Computed values

compound  symmetry  system  theory  remark  result
reaction Al(CH3CH(CH2)CH3)(iPr-amd)* → Al(iPr-amd)* + CH3CH(CH2)CH3* on Al-terminated Ni2Al3(10-11)  -  iPr-amd: N,N'-diisopropylacetamidinate  rev-vdW-DF2  a much lower path may exist  Al-C distance in the transition state (breaking bond) 2.48 Å; magnitude of the transition state's imaginary frequency (rigid slab) 105 cm-1; net Bader charge on the adsorbate in the transition state -0.43 e; zero-point correction to the forward barrier -0.01 eV
Mo2C  Pbcn  Ge on Mo's site, rich limits set by the pure elements or spontaneous vacancies, ignoring other compounds  RPBE on r2SCAN geometries  not checked against measurements  solution energy (Mo-rich, Ge from bulk Ge) 2.83 eV; solution energy (C-rich, Ge from bulk Ge) 2.55 eV
rutile germanium oxide  P4₂/mnm, #136  vanadium dopant on a Ge site, charge 0, spin 1/2, about D2h symmetry  r2SCAN on HSE06 geometries  -  net spin on all the Ge atoms 0.04 electrons; net spin on all the O atoms -0.02 electrons; net spin on all the V atoms 0.98 electrons
monoclinic arsenic(III) selenide  -  Ag in an interstitial position (Agᵢ)  HSE06 hybrid DFT  -  distance from the Ag atom to its nearest neighbour, Se (charge +1) 2.71 Å; distance from the Ag atom to its nearest neighbour, As (charge -1) 2.52 Å
Ir thermal ALD on Ir(211) with Ir(CH₂CHCH₂)₃ as the precursor and CH₃OH as the co-reactant  -  doses: 10 Pa for 2 s then 100 Pa for 10 s, with 5 s purges  a mean-field microkinetic model on rev-vdW-DF2 (worse than guessing on published processes)  this model missed its lab check; every site acts as a step edge in the model; the precursor already loosens a ligand as it lands; the model has no sink for the precursor's carbon, so any that stays limits growth; by-products leave only because the model's crowding weakens their binding; unlimited, CVD-like growth from an endless supply of gas, with solid C favoured; not yet steady  net Ir growth per cycle (100 °C) 4.0 atoms/nm²
alpha-Al2O3  R-3c  Cl on O's site next to interstitial O, charge 0, spin 1/2, about C1 symmetry, nucleus: O with 4 Al at 1.78 to 2.03 Å, 2.2 Å from the atom with the most spin  DD-PBE0 on HSE06 geometries  this charge is never the stable one  isotropic ¹⁷O hyperfine coupling a -23.6 MHz; axial ¹⁷O hyperfine coupling b (A∥ = a + 2b) -5.77 MHz; quadrupole coupling eQVzz/h of ¹⁷O 1.99 MHz; net spin on the atom (in its Voronoi cell) 0.031 electrons
O3≡Si• dangling bond near the SiO₂/Si₀.₅Ge₀.₅(001) interface, with the Si₀.₅Ge₀.₅ pseudomorphically strained to Si  -  3.6 Å into the amorphous SiO2 from interface 2, total charge 0, reaction: Si-H + NH3 → Si-NH2 + H2  RPBE  one path at one site in one model; the reactants have a lower arrangement; not checked against measurements  forward barrier 1.18 eV
Y_i in amorphous TiB₂  -  geometry-optimized from the largest cavities, site average  r2SCAN meta-GGA  this method missed its lab check; a learned potential made the glass; the glass settled further at some sites; single hops understate the barrier to diffusion  barrier of the easiest single hop 4.15 eV; solution energy at the easiest hop's saddle (against bulk Y) 2.72 eV